| Crystal | Space group | Theory | Conduction-band effective mass [m0] |
|---|---|---|---|
| tetragonal CsSbCl$_4$F$_2$ | P4$_2$/m | r²SCAN+rVV10 | 0.75 |
| LuB6O9(OH)3 | R3c | DFT (r2SCAN) | 0.71 |
| Cs3Sm2AcTe6 | C2/m | r²SCAN+rVV10 | 0.49 |
| CsCrP2SeS6 | C2 | r²SCAN+rVV10 | 5.60 |
| Na2MgHfTe4 | P2/m | r²SCAN+rVV10 | 0.41 |
| tetragonal AgMgVO$_4$ (silver magnesium vanadium oxide) | I$\bar{4}$ | DFT (r2SCAN) | 2.80 |
| NdDy3S6 | P21/m | DFT (r2SCAN) | 0.73 |
| monoclinic Ta$_3$NbV$_4$O$_{20}$ (tantalum niobium vanadium oxide) | Pm | DFT (r2SCAN) | 0.79 |
| monoclinic Na$_6$HCl$_5$ | C2/m | DFT (r2SCAN) | 1.70 |
| tetragonal Ba$_3$Sc$_2$H$_2$O$_5$ | I4/mmm | DFT (r2SCAN) | 3.00 |
| monoclinic MgZn$_2$TeO$_6$ | C2/c | DFT (r2SCAN) | 0.36 |
| Rb4LaAc3S8 | R-3m | r²SCAN+rVV10 | 0.69 |
| triclinic C$_9$H$_{11}$AlO$_2$Se | P$\bar{1}$ | r²SCAN+rVV10 | 3.10 |
| triclinic Rb$_4$Ga$_2$S$_5$ (rubidium gallium sulfide) | P$\bar{1}$ | r²SCAN+rVV10 | 0.36 |
| triclinic C$_{27}$H$_{29}$NO$_6$S | P1 | r²SCAN+rVV10 | 6.80 |
| NpInNaS4 | Imma | r²SCAN+rVV10 | 9.00 |
| trigonal RbSrErBr$_6$ (rubidium strontium erbium bromide) | P$\bar{3}$1c | r²SCAN+rVV10 | 4.70 |
| cubic Mn$_4$P$_6$ON$_{12}$ | I$\bar{4}$3m | DFT (r2SCAN) | 1.30 |
| trigonal Cs$_3$BaGe$_2$Cl$_9$ | P$\bar{3}$m1 | r²SCAN+rVV10 | 0.65 |
| orthorhombic Na$_2$DyWO$_4$(PO$_4$) | Ibca | DFT (r2SCAN) | 3.60 |
| orthorhombic Fe$_3$O$_2$(BO$_3$) | Pnma | r²SCAN+U | 44.00 |
| trigonal Cs$_2$TmLuS$_4$ (cesium thulium lutetium sulfide) | P$\bar{3}$m1 | r²SCAN+rVV10 | 0.47 |
| monoclinic C$_3$H$_7$N$_3$O$_3$S | P2$_1$/c | r²SCAN+rVV10 | 10.00 |
| triclinic MnTiV$_2$O$_6$ (manganese titanium vanadium oxide) | P1 | r²SCAN+U | 5.90 |
| monoclinic C$_{11}$H$_{10}$O$_5$ | P2$_1$ | r²SCAN+rVV10 | 13.00 |
| rhombohedral VHTeSe | R3m | r²SCAN+rVV10 | 0.83 |
| rhombohedral Ac$_2$H$_4$Te | R$\bar{3}$m | DFT (r2SCAN) | 1.10 |
| monoclinic K$_4$Tl$_3$MnO$_8$ (potassium thallium manganese oxide) | C2/m | DFT (r2SCAN) | 0.39 |
| monoclinic Ba$_3$Te$_2$F$_2$ | C2/m | r²SCAN+rVV10 | 0.47 |
| Mn2Fe(CN)6 | P-31m | DFT (r2SCAN) | 3.90 |
| rhombohedral Na$_2$MnSnCl$_6$ (sodium manganese tin chloride) | R3 | r²SCAN+U+rVV10 | 3.00 |
| MnSb2O6 | P-31m | r²SCAN+U | 0.33 |